polar orthorhombic (Pca21) HfO2 with Y on 12.5% of the cation sites and compensating vacancies on 3.12% of the O sites, stress-free, one quasi-random Hf28Y4O62 cell by HSE06 hybrid DFT (remark: not checked against measurements) → orientationally averaged ε∞ 4.28
amorphous 10:1:1 indium-gallium-zinc oxide, O atom (bonded to 4 In at 2.15 to 2.63 Å), defect-free, quenched sample 2 by r2SCAN meta-GGA (remark: such values missed their lab check; a learned potential made the glass) → ¹⁷O C_Q 0.78 MHz, η (EFG) 0.28
gas-phase reaction Al(SiH3)Cl2 → AlCl2 + SiH3 by a collision-limit estimate on CCSD(T)//PBE0-D3(BJ) (remark: not checked against measurements) → upper bound on log10(k∞/s⁻¹) at 200 °C -14.2, upper bound on log10(k∞/s⁻¹) at 300 °C -8.6, upper bound on log10(k∞/s⁻¹) at 400 °C -4.6
greenockite (CdS), Sn_{Cd}, in the growth that favours it most, with chemical potentials relative to the elements of -0.52 eV for Sn and -1.05 eV for Cd by r2SCAN+rVV10 with HSE06 band edges (remark: not checked against measurements) → defect formation energy of the +2 charge state for EF at the valence band edge -1.76 eV, defect formation energy of the +1 charge state for EF at the valence band edge -0.43 eV, defect formation energy of the 0 charge state for EF at the valence band edge 1.09 eV, defect formation energy with EF halfway between the VBM and CBM 0.47 eV
gas-phase reaction Hf(MeCp)2Me(OMe) + NH3 → Hf(MeCp)Me(NH2)(OMe) + MeCpH by transition-state theory on ωB97M(2)//PBE0-D3(BJ) (remark: not checked against measurements; the barrier from the reactants' complex may be much higher) → base-10 logarithm of the per-molecule reaction rate in s⁻¹ at 200 °C and p(co-reactant) = 100 Pa -13.8, base-10 logarithm of the per-molecule reaction rate in s⁻¹ at 300 °C and p(co-reactant) = 100 Pa -11.0, base-10 logarithm of the per-molecule reaction rate in s⁻¹ at 400 °C and p(co-reactant) = 100 Pa -9.0
bare Pnma-NiSi(010) (shortest cell edge along b), C atom (in C3H10AlN; bonded to 3 H and N; one of 3 alike) of reacted AlH3(NMe3) (split into C3H11AlN (on Ni and Si) and H (on Si)), coverage 0.89 per nm² by PBEsol ΔSCF on r2SCAN+rVV10 geometries (remark: its lab check passed, but had no case like this; the thin slab distorts; the surface is metastable, as it has a lower form; other products may be lower; the hole is probably overscreened in this small cell) → C 1s core-level binding energy (CLBE, Fermi-level reference, aligned to one measured peak) 286.85 eV
an antiparallel bilayer of ZrSe2 in AbC AcB stacking, sites lettered from the bottom, anions in capitals, in an applied vertical field D/ε0, positive upward, atoms held fixed by rev-vdW-DF2 (remark: not checked against measurements) → out-of-plane electronic polarisability per unit area over ε_0 (gradient of the potential step against field) 10.66 Å
Ni–Ru pair (neutral atoms, isolated), lowest electronic state found, relative to the separate atoms by scalar-relativistic PBE0 (remark: not checked against measurements) → interatomic potential at 1.3 Å 23.45 eV, interatomic potential at 1.4 Å 13.50 eV, interatomic potential at 1.5 Å 7.508 eV, interatomic potential at 1.6 Å 3.761 eV, interatomic potential at 1.8 Å -0.322 eV, interatomic potential at 2 Å -1.553 eV
single Ti atom on suspended single-layer 1H-WSe2 with one V_Se in the top face, where it lands from below by r2SCAN+rVV10 → Bader partial charge of titanium 1.19 e, Hirshfeld magnetic moment of Ti 1.92 μ_B, net spin magnetization 2 μ_B, shortest Ti-Se distance 2.45 Å, shortest Ti-W distance 3.18 Å
the reaction cyclo[C(C(C)(CH))CCC(CH3)(O)CHCH]* + O* → cyclo[C(C(C)2)CCC(CH3)(O)CHCH]* + OH* on Ru(10-11) by RPBE//rev-vdW-DF2 → Ea relative to separately adsorbed reactants 1.93 eV
amorphous 1:3:2 indium-gallium-zinc oxide, Zn atom (bonded to 4 O; 3.59 Å from the defect) at an O vacancy (charge 0; the missing O was bonded to 3 Ga; nearest metals Ga at 1.4 Å, Ga at 1.6 Å, Ga at 3.3 Å, Zn at 3.3 Å and Zn at 3.3 Å) by r2SCAN meta-GGA (remark: such values missed their lab check; a learned potential made the glass) → ⁶⁷Zn NMR quadrupolar coupling parameter C_Q -9.7 MHz, η (EFG) 0.19
otherwise hydrogen-covered germanium (110) surface, reaction SiH3CH3(g) → SiH2CH3* + H* (dissociative adsorption) at two bonded surface atoms (bare Ge and bare Ge), 1.36 nm² cell by transition-state theory on HSE06-D3(BJ)//r2SCAN+rVV10 with a ωB97M-V cluster correction (remark: r2SCAN+rVV10 missed its lab check on barriers) → log₁₀ of the rate of crossing the barrier from the gas, per free site, in s⁻¹, at p = 1 Torr and T = 300 °C -2.2, log₁₀ of the rate of crossing the barrier from the gas, per free site, in s⁻¹, at p = 1 Torr and T = 400 °C -1.6, log₁₀ of the rate of crossing the barrier from the gas, per free site, in s⁻¹, at p = 1 Torr and T = 500 °C -1.1, log10 of the rate constant in s⁻¹ from the adsorbed state at 300 °C 4.4, log10 of the rate constant in s⁻¹ from the adsorbed state at 400 °C 5.5, log10 of the rate constant in s⁻¹ from the adsorbed state at 500 °C 6.4
Ruddlesden-Popper Sr2TiO4 with Sr-site Ba substitution (x = 2/4 per formula unit), lowest arrangement found, stress-free, space group Pmma, the ideal Ruddlesden-Popper cell's axes a ≤ b, single domain at 0 K and fixed strain by r2SCAN+rVV10 with PBEsol's Born charges and ε∞ (remark: this method missed its lab check) → b-axis large-signal dielectric constant κ for a ±1 MV/cm field swing 91.9, P_ind along b at 1 MV/cm 8.05 μC/cm², stored energy density ∫E dP from 0 to 1 MV/cm along b 3.75 J/cm³
single-layer MoS2, recoil ejection of S from the surface, kick along the outward normal to the S atom, which has 3 S-Mo bonds to the surface and is outermost, 1.40 nm² cell at 0 K by r2SCAN molecular dynamics (remark: not checked against measurements) → residual outward Ek of escaped S (est., E_recoil = 6.535 eV) 0.20 eV, residual outward Ek of escaped S (est., E_recoil = 8.745 eV) 2.52 eV
a-InZnO (In:Zn = 1:3), O atom (neighbours Zn at 1.87 Å (which has 3 O), Zn at 2.00 Å (5 O), Zn at 2.01 Å (4 O), In at 2.26 Å (6 O); 3.16 Å from the defect) at an O vacancy (charge 0; the missing O was bonded to 1 In and 3 Zn; nearest metals Zn at 1.7 Å, Zn at 1.8 Å, In at 2.0 Å, Zn at 2.4 Å and In at 3.3 Å) by LAK ΔSCF on r2SCAN geometries (remark: not checked against measurements; a learned potential made the glass) → O 1s chemical shift in binding energy, referenced to the average of all O sites in the defect-free film 0.06 eV
a-SiO2-coated a-InGaZnO4, O atom (bonded to 2 Si at 1.63 Å with an angle of 131°; 4.9 Å from the defect's centre; 5.5 Å into the amorphous SiO2 from the interface) at an O vacancy (charge 0; 3.0 Å into the amorphous SiO2 from the interface) in a stack by PBEsol ΔSCF on HSE06 geometries (remark: atoms' shifts narrowly missed their lab check; one small model of the interface; includes this model's interface dipole) → ΔBE(O 1s) vs. the interior mean of defect-free amorphous InGaZnO4 1.43 eV, ΔE_init(O 1s) relative to the mean binding energy inside defect-free a-InGaZnO4 -0.35 eV, O 1s binding energy shift arising from final-state effects, relative to the average line inside the amorphous InGaZnO4 in the absence of the defect 1.78 eV